DFT results

Calculations on trigonal Mo2SiS6 (P-3m1, No. 164) with G0W0@r2SCAN (with r2SCAN's spin-orbit coupling added) yield a calculated direct QP gap (G₀W₀+SOC) of 1.84 eV and a lowest direct bandgap relative to the fundamental bandgap (one-shot GW with spin-orbit interaction) of 0.51 eV.
With DFT (r2SCAN), we obtain for 4H-BaRuO3 an ωp,mid/ωp,max (principal values) of 1, a solar absorptance αs (flat surface) of 73 %, a T_vis (daylight, 10 nm thick film) of 87 %, a LSPR quality factor −ε′/ε″ (λ = 633 nm) of 0.00, a 633 nm reflectivity of 14 % and a reflectance difference between polarizations at 633 nm of 19 points.
With r2SCAN with the gap of HSE06, with independent particles, we obtain for monoclinic LaYSb2Se6 (P21/c, No. 14) (gap: HSE06, wavelength: 1310, height: 262) a maximum refractive index over all polarization directions at a wavelength of 1310 nm of 3.36.
Calculations on orthorhombic Sn2TeSe (Pmc21, No. 26) (temperature: 900, bands: hse06, carriers: electrons, doping: 19) with AMSET without the carriers' screening of phonons (r2SCAN's bands fitted to HSE06's, without spin-orbit coupling) yield a relative contribution of polar optical phonons to electron scattering in the pure crystal at 900 K of 78 %, an intrinsic electron–polar-phonon scattering rate at 900 K of 134.4 per ps and an n-type Seebeck coefficient S (10¹⁹ cm⁻³, 900 K, AMSET) of -440 μV K⁻¹.
Calculations on rock-salt BaSe (Fm-3m, No. 225) (wavelength: 355, thickness: 2000, diameter: 80, bias: 5, gap: HSE06, bands: semilocal, electron mobility: 42, hole mobility: 22, shift: 0.59) with HSE06, with r2SCAN's spin-orbit correction and a shift set by hand (remark: with an input set by hand) yield a calculated bandgap of the photodiode absorber of 3.26 eV.
With r2SCAN+rVV10, we obtain for the (110) surface of NF3 (I-43m) (remark: perhaps lowered by a distortion) a surface energy per unit area of 0.05 J/m².
Calculations on rhombohedral Bi3Sb4 (R-3m, No. 166) with r2SCAN+D4 yield a formation energy per atom of 0.06 eV per atom.
Calculations on the (001) surface of orthorhombic Ca5Sb2Te2 (Cmce, No. 64) with r2SCAN+rVV10 yield a surface energy per unit area of 0.73 J/m².
With hybrid DFT (HSE06), we obtain for monoclinic Mn3GeO8 (Pm, No. 6) an average volume per atom of 9.9 A^3/atom.
With a learned potential, harmonic, on a structure that the potential relaxed and DFT didn't, we obtain for trigonal GaPO3ClF (P3, No. 143) a lowest Γ-point optical phonon frequency from a machine-learned potential (negative if imaginary) of 12 cm-1, a highest zone-centre mode wavenumber from an ML force field neglecting LO/TO splitting of 1149 cm-1, a lowest phonon frequency at cell-doubling wavevectors from a machine-learning potential (negative if imaginary) of -24 cm-1, a MLIP minimum phonon frequency ω_min (negative if imaginary, otherwise 0) of -24 cm-1 and an upper limit of the phonon spectrum predicted by an ML potential of 1250 cm-1.
Calculations on the (131) surface of Ta3Ge (Cmcm) with DFT (r2SCAN) yield a workfunction of 4.19 eV.
With r2SCAN+DMFT at 600 K with a fixed double counting, we obtain for cubic FeCo3 (Fm-3m, No. 225) a sensitivity of the electrical resistivity to a factor-of-ten decrease in the assumed scattering rate of 15 %, a S²σ (paramagnetic, DMFT, T = 600 K) of 0.3 μW/(cm K²) and a κel (DMFT, PM phase, T = 600 K) of 24.2 W/m·K.
Calculations on GaS (P2/m) with DFT (r2SCAN) yield a modulus of elasticity in shear of 17 GPa and a modulus of elasticity in tension of 44 GPa.
Calculations on monoclinic Cu2Ta2Nb2O11 (C2/c, No. 15) with r2SCAN+U yield an average volume per atom of 12.3 A^3/atom.
With r2SCAN+rVV10, we obtain for monoclinic Cs2ZnGeTe4 (C2/c, No. 15) an average volume per atom of 39.0 A^3/atom.
With DFT (r2SCAN), we obtain for orthorhombic CaAs2O6 (Pnma, No. 62) a magnetization M of 0.00 μ_B/atom.